First-principles data

Calculations on monoclinic GaGe₂NaO₆ (space group C2/c) with DFT (r2SCAN) yield an E(VB) − E(VB−1) of 0.01 eV.
With r2SCAN+rVV10, we obtain for monoclinic H₂BOF₃·H₂O (space group P2₁/c) an E(VB) − E(VB−1) of 0.00 eV.
Calculations on Cd2Zn2TeSe3 (space group C2) with r2SCAN+rVV10 yield an E(VB) − E(VB−1) of 0.00 eV.
Calculations on orthorhombic Ca₄N₂Se (space group Cmcm) with DFT (r2SCAN) yield an E(VB) − E(VB−1) of 0.00 eV.
Calculations on tetragonal ordered Mg₀.₂₅Hg₀.₂₅Zn₀.₅S (space group I-42m) with DFT (r2SCAN) yield an E(VB) − E(VB−1) of 0.00 eV.
With DFT (r2SCAN), we obtain for monoclinic C₃GaNSi₃ (space group Pm) an E(VB) − E(VB−1) of 0.05 eV.
With DFT (r2SCAN), we obtain for monoclinic Al₂Se₃ (space group Cc) an E(VB) − E(VB−1) of 0.59 eV.
With r2SCAN+rVV10, we obtain for SrCa2Se3 (space group P-3m1) an E(VB) − E(VB−1) of 0.00 eV.
With r2SCAN+rVV10, we obtain for triclinic C₁₁H₂₀N₂O₃ (space group P1) an E(VB) − E(VB−1) of 0.22 eV.
With r2SCAN+rVV10, we obtain for monoclinic C₁₂H₁₄I₂N₂ (space group P2₁/c) an E(VB) − E(VB−1) of 0.00 eV.
Calculations on orthorhombic ordered Cs₁.₅Na₀.₅Te (space group Ibam) with r2SCAN+rVV10 yield an E(VB) − E(VB−1) of 0.00 eV.
Calculations on orthorhombic CoPTe (space group Pca2₁) with DFT (r2SCAN) yield an E(VB) − E(VB−1) of 0.19 eV.
With DFT (r2SCAN), we obtain for vuagnatite (AlCaHO₅Si) an E(VB) − E(VB−1) of 0.03 eV.
With DFT (r2SCAN), we obtain for tetragonal O₅PdPm₂Ra (space group P4/mbm) an E(VB) − E(VB−1) of 0.00 eV.
Calculations on monoclinic C₈H₁₃NO₃S (space group P2₁) with r2SCAN+rVV10 yield an E(VB) − E(VB−1) of 0.00 eV.
Calculations on W2MoSe4S2 (space group P3m1) with r2SCAN+rVV10 yield an E(VB) − E(VB−1) of 0.11 eV.
With DFT (r2SCAN), we obtain for trigonal F₆GeZn (space group P-31c) an E(VB) − E(VB−1) of 0.00 eV.
With r2SCAN+rVV10, we obtain for trigonal CsI₆LaMg (space group P312) an E(VB) − E(VB−1) of 0.00 eV.
With r2SCAN+rVV10, we obtain for monoclinic AgHfRbTe₃ (space group P2₁/m) an E(VB) − E(VB−1) of 0.27 eV.
Calculations on orthorhombic Ca₅In₂P₆ (space group Pbam) with DFT (r2SCAN) yield an E(VB) − E(VB−1) of 0.00 eV.
Calculations on tetragonal Ag₂As₂Si (space group I-42d) with DFT (r2SCAN) yield an E(VB) − E(VB−1) of 0.94 eV.
With r2SCAN+rVV10, we obtain for InAl2As3 (space group Cc) an E(VB) − E(VB−1) of 0.00 eV.
Calculations on monoclinic ordered Ba₂AsI₀.₅Br₀.₅ (space group P2/m) with r2SCAN+rVV10 yield an E(VB) − E(VB−1) of 0.01 eV.
With DFT (r2SCAN), we obtain for TlAcF4 (space group I41/amd) an E(VB) − E(VB−1) of 0.00 eV.